{"formula": "Si3N4(0001) (β phase, OH: 6.0 nm⁻², NH: 6.0 nm⁻²)", "case": "N atom (in C10H31N5Ta, which has no bond to the surface; bonded to H, 2 C and Ta; donating an H bond to O) of reacted Ta(NMe2)5 (turned into C10H31N5Ta (with H from the slab, with no bond to the surface)), coverage = 0.67/nm2", "xc": "HSE06 ΔSCF on r2SCAN+rVV10 geometries", "remark": "its lab check passed, but had no case like this; the surface is metastable, as it has a lower form; other products may be lower", "N 1s binding energy (referenced to the vacuum level of the adsorbate-free surface, calibrated to one measured line) [eV]": 405.26, "N 1s chemical shift referenced to the substrate's own N 1s line [eV]": 2.36}
{"formula": "clean monoclinic HfO2(-111) slab", "case": "N atom (in C6H18N3Sn; bonded to 2 C and Sn, and to Hf of the surface; one of 2 alike) of the adsorbed product of the step Sn(NMe2)4 → Sn(NMe2)3* + NMe2*, coverage = 0.76/nm2", "xc": "HSE06 ΔSCF on r2SCAN+rVV10 geometries", "remark": "its lab check passed, but had no case like this; the product may have lower forms", "N 1s binding energy (referenced to the vacuum level of the adsorbate-free surface, calibrated to one measured line) [eV]": 404.12}